Calculated properties

| Formula | Symmetry | Case | Method | Remark | ⁹¹Zr hyperfine interaction tensor eigenvalue closest to zero [MHz] | A(⁹¹Zr) principal value (middle in magnitude) [MHz] | Largest-magnitude principal value of the ⁹¹Zr hyperfine tensor [MHz] |
|---|---|---|---|---|---|---|---|
| monoclinic zirconium oxide | P21/c | substitutional Si on the Zr site (Si(Zr)), charge +1, spin 1/2, about C1 symmetry, nucleus: Zr with 7 O at 2.03 to 2.29 Å, 2.12 Å from the atom with the most spin | HSE06 | the isotropic part is numerically unsure by about 3 MHz; the isotropic part lacks core polarization | 9.40 | 10.5 | 11.9 |